Crystal  Space group  System  Theory  ΔE_mix [meV atom⁻¹]  Enthalpic interaction parameter [eV per shared site]  Crystal density [g cm⁻³]  Relative volume of mixing ΔV_mix/V_Vegard [%]
Nb3Te0.75Bi0.25  Pm-3n  random alloy  r2SCAN  -2.8  -0.059  9.58  -0.1
W0.949Sn0.051S2  R3m  random alloy  r²SCAN+rVV10  46.6  2.874  7.37  0.3